{"formula": "SrPbTiSnO6", "sg": "F-43m", "xc": "GGA-PBE", "remark": "doubtful", "mean electron mass [m_e]": 0.45}
{"formula": "Ba3SrZr2O8", "sg": "Amm2", "xc": "GGA-PBEsol", "remark": "doubtful", "mean electron mass [m_e]": 0.52}
{"formula": "Cd6S5Se", "sg": "P1", "xc": "r²SCAN", "mean electron mass [m_e]": 0.14}
{"formula": "diboron trioxide", "sg": "R-3c", "xc": "rev-vdW-DF2", "mean electron mass [m_e]": 0.68}